Cd2Ni3Co3C2 in P4mm, #99, under biaxial strain of +0.5% in the (110) plane by DFT-LDA → density of states N(E) averaged over approximately E_F ± 0.2 eV 0.737 states/eV per atom, largest atomic spin magnetic moment 0.001 Bohr magnetons
Al3Cu in P4/mmm, #123 by DFT (PBEsol) → density of states N(E) averaged over approximately E_F ± 0.2 eV 0.296 states/eV per atom, average v_F 11.09 10⁵ m/s
In4Ga2As3Sb3 in C2 by r²SCAN+rVV10 (remark: doubtful: it includes the strain energy of another functional's geometry) → formation energy from the elements -0.27 eV/atom
TiHfMgSrO6 in F-43m, #216 by r2SCAN meta-GGA → calculated smallest valence-to-conduction band gap at the same k-point 2.327 eV
inverse Heusler RuMn2Si by r2SCAN meta-GGA (remark: doubtful) → density of states N(E) averaged over approximately E_F ± 0.2 eV 0.538 states/eV per atom, spin polarisation in the vicinity of the Fermi level -28.48 %
orthorhombic PtSi in Pnma, #62, +3% strain applied along the [100] axis by RPBE → density of states N(E) averaged over approximately E_F ± 0.2 eV 0.263 states/eV per atom
Hf6C5N in P-3m1, #164 by r2SCAN meta-GGA → density of states N(E) averaged over approximately E_F ± 0.4 eV 0.131 states/eV per atom
Ga4Pt4YLa in P4mm, #99, under biaxial strain of +1% in the (001) plane by DFT (PBEsol) → E(ε) − E(0) 1.558 meV/atom, half-trace of the in-plane stress tensor (compression negative) 0.811 GPa
SrBaF4 in P4/nmm, #129, under biaxial strain of +1% in the (001) plane by DFT (PBEsol) → min. optical phonon freq. at Γ (imag. as negative) 63.17 cm^-1, average high-frequency dielectric constant 2.347, mean long-wavelength refractive index 1.532, double refraction (n_e − n_o) -0.004
Al3ScO6 in R3, #146, under biaxial strain of -1% in the (0001) plane by rSCAN → calculated bandgap 5.85 eV
ScInN2 in P-3m1 by DFT-LDA (remark: doubtful: it includes the strain energy of another functional's geometry) → energy relative to the P3m1 ordering -10.31 meV/atom
GeScSbTe4 in R3m by rev-vdW-DF2 → length of lattice vector a 4.186 Å, c-axis lattice parameter 41.46 Å, density 5.935 g/cm^3, nearest-neighbor distance averaged over all atoms 2.913 Å, shortest Te–neighbor distance in the first coordination shell 2.836 Å, maximum first-shell bond length around tellurium 3.293 Å
LaScAl2O6 in Imm2, at 1.5 GPa by PBE0 → calculated smallest valence-to-conduction band gap at the same k-point 6.251 eV
Ru2Ir2Co in R3m, +3% uniaxial strain along [0001] by PET-OMat-S (machine-learned potential) → E(ε) − E(0) 17.94 meV/atom, σ (uniaxial, tension positive) 13.55 GPa
NbZrO4 in C2/m, #12 by HSE06 hybrid DFT → calculated bandgap 0.00 eV
cubic Laves phase Rh2Y, under biaxial strain of -0.75% in the (001) plane by DFT (PBEsol) → E(ε) − E(0) 1.349 meV/atom, half-trace of the in-plane stress tensor (compression negative) -1.704 GPa